Calculated properties

N migration (inward) at Al₃Ti(110) (Al termination), N at 1.4 at./nm², from its strongest binding site on the surface to its strongest within 2.15 Å below it by BEEF-vdW on rescaled rev-vdW-DF2 geometries (remark: not checked against measurements) => overall energy barrier without zero-point correction 1.15 eV
polar Pca2_1 Hf₀.₅Zr₀.₅O₂(111) slab between the (0001) faces of two ruthenium electrodes shorted together, 6 cation planes thick, ordered alloy, hcp Ru strained to fit the film, abrupt single-domain model, polarization counted from cubic fluorite, polarized from bottom to top, with one added O atom just under cation plane 6 from the bottom (by its place in the cubic fluorite), one per 45 Å², neutral cell by r2SCAN+rVV10 (remark: not checked against measurements; the added atom left the layer that it was put in) => nearest Ru neighbor distance of the added O, relaxed geometry 1.97 Å, distance from the added O to the nearest O (after relaxation) 2.42 Å, nearest Hf neighbor distance of the added O, relaxed geometry 1.99 Å
wurtzite gallium(III) nitride, Be–Ca defect pair (Be_{Ga}–Ca_{Ga}), lowest-energy configuration for each charge state by DD-r2SCAN (remark: the pair may not be bound; not checked against measurements) => lowest principal value of the force dipole tensor at defect charge q = -2, Fermi level at the top of the valence band (positive when it dilates the crystal) 5.7 eV, intermediate principal value of the force dipole tensor (elastic dipole, positive for dilation of the crystal) in the -2 charge state, EF at the valence band top 6.7 eV, P1 in the -2 charge state for EF = Ev (elastic dipole principal values ordered P1 ≥ P2 ≥ P3, positive for dilatation of the crystal) 7.5 eV
gaseous ZrCp2, name: bis(cyclopentadienyl)zirconium by binary-encounter-Bethe (BEB) theory on Hartree-Fock orbitals with an ωB97M-V threshold (remark: not checked against measurements) => total ionization cross section at an incident electron energy of 8 eV 1.36 Å²
interfacial In in the Mo(110)/Ta-TaN(0001) coincidence interface (Ta-terminated TaN, WC structure type), 1.05 nm² of interface per solute atom, surface cell ratio 15:14, relative rotation 0.4°, residual TaN strain 1.4% / -0.7% by RPBE (remark: the same calculation in r2SCAN missed its lab check; an idealized interface, with no sites tried inside the TaN) => effect of solute on work of separation, per solute atom, Rice-Wang (positive = cohesion-enhancing, negative = embrittling), Mo-side fracture surface carrying the solute -1.87 eV
hydroxylated α-Al₂O₃(0001) surface with 15.3 nm⁻² of bridging OH, reaction O-H* + Ge(NMe2)4 → O-Ge(NMe2)3* + HNMe2 (first ligand exchange), 1.37 nm² supercell by r2SCAN+rVV10 => equilibrium length of the product's newly created Ge-O bond 1.77 Å
clean Al(111), C atom (in C4H10AlO; bonded to 3 H and Al) of the adsorbed product of the step AlMe2(OiPr) → AlMe(OiPr)* + Me*, surface coverage 0.91 nm⁻² by PBEsol ΔSCF on r2SCAN+rVV10 geometries (remark: its lab check passed, but had no case like this; the product may have lower forms; the hole is probably overscreened in this small cell) => BE(C 1s) relative to the Fermi edge with single-line experimental calibration 284.08 eV
α-cristobalite SiO₂(101) at a hydroxyl coverage of 4.9 nm⁻² (one OH per silanol Si), reaction O-H* + BCl3 + NMe3 → O-BCl2* + NMe3·HCl (first ligand exchange), 1.63 nm² supercell by transition-state theory on r2SCAN+rVV10 (remark: this method missed its lab check on barriers; a higher saddle may lie on the way; other bonds change too) => log_10 k(100 °C) for barrier crossing by the adsorbed reactant (k in s⁻¹) 3.1, log_10 k(200 °C) for barrier crossing by the adsorbed reactant (k in s⁻¹) 5.5, log_10 k(300 °C) for barrier crossing by the adsorbed reactant (k in s⁻¹) 7.1, log_10 k(400 °C) for barrier crossing by the adsorbed reactant (k in s⁻¹) 8.2
single tin adatom on a bare ZrN(100) surface by transition-state theory on rev-vdW-DF2 with r2SCAN+rVV10's prefactor (remark: the same calculation in r2SCAN+rVV10 missed its lab check on barriers; the program warned about an electronic state) => per-path rate constant for hopping in the lowest-barrier direction at 25 °C 6.8e-09 s⁻¹, per-path rate constant for hopping in the lowest-barrier direction at 100 °C 0.00010 s⁻¹, per-path rate constant for hopping in the lowest-barrier direction at 250 °C 5.8 s⁻¹, per-path rate constant for hopping in the lowest-barrier direction at 400 °C 2500 s⁻¹
aluminum antimonide (F4̄3m), Ge_Al at the Sb core of the 90° Shockley partial dislocation, Burgers vector 1/6⟨112⟩, line along ⟨110⟩, glide plane (111), core structure: glide set, with the double-period reconstruction, one defect per 17.5 Å of line by DFT-r2SCAN => d_min(Ge–X) in bulk, X = any neighboring atom, charge state +1 2.68 Å, Löwdin atomic charge on Ge in the bulk (q = +1) -0.04 e
Zr(NMe2)4 adsorbed on hydroxylated β-Ga2O3(010), with 5.8 terminal OH and 5.8 bridging OH per nm², coverage 0.73 × 10¹⁴ cm⁻², molecular state by r2SCAN+rVV10 (remark: not checked against measurements; at best metastable, as a reacted form is lower in r2SCAN+rVV10) => adsorption energy E_ads (negative = exothermic) -1.92 eV
short-circuited TaN(111)/Hf₀.₅Zr₀.₅O₂(001)/TaN(111) capacitor with a polar Pca2_1 film and Ta-terminated electrodes, 8 cation planes thick, ordered alloy, rock-salt TaN strained to fit the film, abrupt single-domain model, polarization counted from cubic fluorite, with 1 O added for each outermost cation at its top interface, polarized toward the top interface, planes counted from the interface that the polarization points away from by r2SCAN+rVV10 (remark: not checked against measurements; an electrode reconstructed) => average Bader charge of the cations in cation plane 1 2.27 e, average Bader charge of the cations in cation plane 2 2.66 e, average Bader charge of the cations in cation plane 3 2.67 e, average Bader charge of the cations in cation plane 4 2.67 e, average Bader charge of the cations in cation plane 5 2.67 e, average Bader charge of the cations in cation plane 6 2.67 e
RuSi (Pm-3m), Be on Ru's site by DFT-r2SCAN (remark: not checked against measurements) => solution energy of Be relative to bulk Be and bulk Ru 2.94 eV
amorphous In-Zn oxide (In:Zn = 5:1), O atom (bonded to 2 In and 1 Zn; 3.99 Å from the defect) at an O vacancy (charge 0; the missing O was bonded to 3 In; nearest metals In at 1.6 Å, In at 1.7 Å, In at 2.0 Å and In at 3.8 Å) by DFT-r2SCAN (remark: not checked against measurements; a learned potential made the glass; with the core hole its sign may differ) => initial-state O 1s core-level shift (CLS) from the mean O binding energy in the defect-free film -0.16 eV, O 1s binding energy shift in the initial-state approximation, relative to the same atom without the defect 0.13 eV
bare Mo(110), N atom (bonded to 2 C and Ta) of intact adsorbed Ta(NtBu)(NEt2)3, coverage 0.65 per nm² by r2SCAN on r2SCAN+rVV10 geometries => net Bader charge of the nitrogen atom in the ground state -1.26 e, N Bader charge (core-hole state, incl. hole charge) -1.18 e, ΔN_Bader of the adsorbate (core-hole state minus ground state, overestimates charge transfer) 0.77
ZrO₂:(Mg,Mo) in the polar Pca2₁ phase, on 6.25% and 6.25% of cation sites respectively, zero stress, one Zr₂₈Mg₂Mo₂O₆₄ special quasirandom structure (SQS) by DFT-HSE06 (remark: not checked against measurements) => unit-cell parameter a 5.297 Å, b-axis lattice constant 5.036 Å, unit-cell dimension along the c axis 5.077 Å
amorphous In-Ga-O with In:Ga = 2:1, In atom (bonded to 7 O; to 6 O without the defect; 2.60 Å from the defect) at interstitial H (charge -1; as a hydroxyl; nearest metals In at 2.6 Å, In at 2.6 Å, In at 2.6 Å, Ga at 2.8 Å and In at 2.9 Å) by DFT-r2SCAN (remark: not checked against measurements; a learned potential made the glass; it may ionize in a larger cell; metals trap two of the electrons, and in HSE06 such forms are almost never as stable as charge +1; without the cell's charged background, about 0.2 eV higher per unit of positive charge; with the core hole its sign may differ) => initial-state In 1s core-level shift (CLS) from the mean In binding energy in the defect-free film 0.11 eV, In 1s binding energy shift in the initial-state approximation, relative to the same atom without the defect -0.17 eV
bixbyite In2O3 (Ia-3), C on O's site next to Sn on In's site, charge 0, spin 1/2, on the In site with 6 O at a mean 2.18 Å, about C1 symmetry, nucleus: In with 5 O at 2.12 to 2.29 Å and 1 C at 2.40 Å, 2.4 Å from the atom with the most spin by r2SCAN on HSE06 geometries (remark: the isotropic part lacks core polarization) => ¹¹⁵In isotropic hyperfine constant 366 MHz, axial component of the ¹¹⁵In hyperfine tensor, (A∥ − a_iso)/2 40.8 MHz
V_Si near the interface of SiO₂ on strain-relaxed Si₀.₇₅Ge₀.₂₅(001), depth in Si₀.₇₅Ge₀.₂₅ = 7.9 Å relative to interface 1, first-shell neighbours 1×Ge, 3×Si by DFT-HSE06 (remark: one site in one model; shallow levels aren't counted; the defect moves or rebonds away from this site) => thermodynamically stable charge state for EF at the Si₀.₇₅Ge₀.₂₅ valence band maximum 0.00 e, q(EF = E_CBM), Si₀.₇₅Ge₀.₂₅ -2 e
ordered AlSb₀.₁₂₅As₀.₈₇₅ (F4̄3m), Sb-site S (S_{Sb}), ordered alloy by DD-RSH-CAM => d_min(S–Al), q = +1 2.45 Å, off-center displacement of S (charge state +1) 0.01 Å
the reaction RuH2(PF3)4* → RuH(PF3)4* + H* on Ru(0001) precovered with 5.7 CO per nm², 1.59 nm² cell by optB88-vdW//rev-vdW-DF2 (remark: the same calculation in rev-vdW-DF2 missed its lab check on clean surfaces' barriers) => transition-state energy referenced to the vapour-phase reactant -1.63 eV
reaction of SiF₄ with (CH₃)₃CNH₂ to form SiF₃NHC(CH₃)₃ and HF in the gas phase by transition-state theory with Eckart tunneling on r2SCAN-D4//ωB97X-D3(BJ) (remark: the same calculation in ωB97M-V missed its lab check on rates) => decadic logarithm of the reaction rate constant in cm³ per molecule per second at 100 °C in the high-pressure limit -26.0, decadic logarithm of the reaction rate constant in cm³ per molecule per second at 200 °C in the high-pressure limit -23.6, decadic logarithm of the reaction rate constant in cm³ per molecule per second at 300 °C in the high-pressure limit -22.0, decadic logarithm of the reaction rate constant in cm³ per molecule per second at 400 °C in the high-pressure limit -20.8
4H-silicon carbide (P6₃mc), As–Sc defect pair (As_{Si}–Sc_{Si}), 4H polytype, charge +1, spin 1/2, on the hexagonal site of Si and the quasi-cubic site of Si, about Cs symmetry, nucleus: C with 4 Si at 1.87 to 1.90 Å, 2.79 Å from the atom with the most spin, mean of 2 alike by r2SCAN on HSE06 geometries => spin density integrated over the atom's Voronoi cell 0.068 electrons
fluorinated anatase TiO₂ (101), terminal F density 5.2 nm⁻², bridging F density 5.2 nm⁻², C atom (bonded to H, O and 2 C) of intact adsorbed iPrOH, surface coverage 0.86 nm⁻² by r2SCAN+rVV10 => d(C–H) 1.09 Å, d(C–O) 1.48 Å, bonded C–C distance 1.51 Å, z coordinate relative to the highest non-hydrogen atom of the slab without adsorbate 1.2 Å